Calculated properties

## β-Si3N4(0001) surface with 6.0 NH2 and 6.0 NH groups per nm², surface N atom (bonded to H and Si, and to Sn of the adsorbate; accepting an H bond from N, donating an H bond to N; level with the adsorbate-free surface's top heavy atom) beside the adsorbed product of the step N-H* + Sn(NMe2)4 → N-Sn(NMe2)3* + HNMe2, coverage 0.67 × 10¹⁴ cm⁻²
PBEsol ΔSCF on r²SCAN+rVV10 geometries results
remark: its lab check passed, but had no case like this; the product may have lower forms
EB(N 1s) (adsorbate-free surface E_vac = 0, calibrated to one experimental line): 401.27 eV
XPS chemical shift of N 1s from the substrate component: 0.72 eV

## amorphous SiO2 with 4.1 OH groups/nm², N atom (in C8H18MoN2; bonded to C and Mo; one of 2 alike) of the adsorbed product of the step O-H* + O-Mo(NtBu)2(NMe2)* → (O)2Mo(NtBu)2* + HNMe2 (earlier: Mo(NtBu)2(NMe2)2 binds at O-H and loses NMe2 as HNMe2), coverage 0.69 × 10¹⁴ cm⁻²
HSE06 ΔSCF on r²SCAN+rVV10 geometries results
remark: its lab check passed, but had no case like this; one small patch, and a learned potential made the glass; the surface is metastable, as it has a lower form; the product may have lower forms
EB(N 1s) (adsorbate-free surface E_vac = 0, calibrated to one experimental line): 403.34 eV

## aminated monoclinic HfO2(001), with 3.8 bridging NH2 and 3.8 bridging OH per nm², N atom (bonded to 2 H and C, and to Hf of the surface; donating an H bond to O) of intact adsorbed aniline, coverage 0.95 per nm²
r²SCAN ΔSCF on r²SCAN+rVV10 geometries results
remark: its lab check passed, but had no case like this; the surface is metastable, as it has a lower form
EB(N 1s) (adsorbate-free surface E_vac = 0, calibrated to one experimental line): 404.45 eV

## Cl-terminated Si(100)-(2×1) (one Cl per dimer atom), N atom (in C4H12N2Sn; bonded to 2 C and Sn; N-C 1.44 to 1.45 Å, N-Sn 2.02 Å) of reacted Sn(NMe2)4 (split into C4H12Cl2N2Sn (with Cl2 from the slab, with no bond to the surface) and 2 × C2H6N (on Si)), coverage 0.85 × 10¹⁴ cm⁻²
HSE06 ΔSCF on r²SCAN+rVV10 geometries results
remark: its lab check passed, but had no case like this; other products may be lower
EB(N 1s) (adsorbate-free surface E_vac = 0, calibrated to one experimental line): 403.58 eV